DFT results

tetragonal Cr8 N1 [No. 136], (100) surface plane, 4.1 Å thick film
functional: PBEsol+DMFT
computed E_g: 0.00 eV

orthorhombic Al1 Ga1 P3 Sc1 [No. 21]
functional: HSE06 hybrid DFT
avg. distance from Sc to its 4 NNs: 2.538 Å

hexagonal Sn2 V1 [No. 181], (0001) surface plane, 7.3 Å thick film
functional: r2SCAN meta-GGA
DOS near E_F (about ±0.2 eV): 0.531 states/eV per atom
degree of spin polarisation around E_F: -33.68 %
maximum spin magnetic moment on a single atom: 2.713 Bohr magnetons

monoclinic As1 Au1 Te1 [No. 8], (010) surface plane, 10.0 Å thick film
functional: DFT (PBEsol)
surface formation energy: 0.82 J m-2

BaLaTe2 [R-3m], (10-10) surface, 5.4 Å film
functional: r2SCAN meta-GGA
DOS near E_F (about ±0.2 eV): 0.682 states/eV per atom

hexagonal C1 N2 Nb2 W1 [No. 187], neutral niobium vacancy (V_{Nb}), supercell of 24 atoms
functional: OFR2
DOS near E_F (about ±0.4 eV): 0.229 states/eV per atom

tetragonal Al4 Ga1 Ir5 [No. 123], neutral iridium vacancy (V_{Ir}) (site 2 of 3), supercell of 40 atoms
functional: EV93
DOS near E_F (about ±0.4 eV): 0.235 states/eV per atom

rhombohedral Cl3 Sn1 Tl1 [No. 161], indium substituting for tin (In_{Sn}), 1 out of 6
functional: r2SCAN0
computed largest gap near E_F: 1.106 eV

MoAl [Fd-3m], (110) surface, 8.7 Å film
functional: r2SCAN+D3(BJ)-ATM
electron work function: 4.64 eV

cubic La3 O1 Zr1 [No. 221], neutral oxygen vacancy (V_{O}), 40-atom supercell, referenced to the pure elements
functional: MACE-MPA-0 (machine-learned potential)
defect formation enthalpy ΔH_f: 6.33 eV

orthorhombic P1 Pd1 Ti1 [No. 62], (001) surface plane, 10.9 Å thick film
functional: DFT (PBEsol)
DOS near E_F (about ±0.2 eV): 0.924 states/eV per atom

orthorhombic Eu1 I2 [No. 62]
functional: HSE06 hybrid DFT
computed E_g: 3.12 eV